Computed values

We ran one-shot HSE06 on r2SCAN+rVV10 orbitals and geometries on a substrate-free HfO<sub>2</sub> film 4 cation layers thick, cut parallel to the (001) plane of the antipolar Pbca crystal (10.0 x 5.2 x 5.0 Å reference cell for hkl, uncovered surfaces) (remark: not checked against measurements; the k-mesh can miss a band edge) and found that its ionisation energy (mean of both faces) is 7.12 eV, its electron affinity E<sub>vac</sub> − E<sub>C</sub> (avg. of both sides) is 1.42 eV and its theoretical band gap (counting any surface states) is 5.70 eV.

We ran one-shot HSE06 on r2SCAN+rVV10 orbitals and geometries on a free-standing (100) film of 6 cation layers cut from antipolar orthorhombic (Pbca) ZrO2 (indexed on a 10.1 × 5.3 × 5.1 Å cell, with 2 × (O replaced by NH) on each face per 27 Å² cell) (remark: this method missed its lab check; sensitive to the arrangement of H; the k-mesh can miss a band edge) and found that its IE from the bulk valence band edge (two-face mean) is 7.05 eV.

We ran HSE06 on r2SCAN+rVV10 geometries on a freestanding (100)-oriented Hf<sub>0.5</sub>Zr<sub>0.5</sub>O<sub>2</sub> thin film 6 cation layers thick, cut from the ferroelectric orthorhombic Pca2_1 phase (polarization along c, alternating Hf/Zr cation planes, 1×2 cell, bare surfaces) (remark: this method missed its lab check; the k-mesh can miss a band edge) and found that its ionization energy from the bulk VBM at the positive polar surface is 8.53 eV and its IE from the bulk valence band edge (P⁻ face) is 8.72 eV.